Simulation summary

At the TASK level, interstitial H near the interface of SiO2 on the polar faces of 4H-SiC (model 3) (3.1 Å into the amorphous SiO2 from interface 1, the Si face, (0001), of 4H-SiC against SiO2, bonded to 1 O at charge +1, bonded to 1 Si at charge -1) (remark: one site in one model; shallow levels aren't counted; its rebonding leaves an atom further out short of a bond; the defect moves or rebonds away from this site; its depth differs with its charge) shows a trap charge state in equilibrium with E_F at E_v of 4H-SiC of 1 e and a stable charge state for E_F at the 4H-SiC conduction band minimum of -1 e.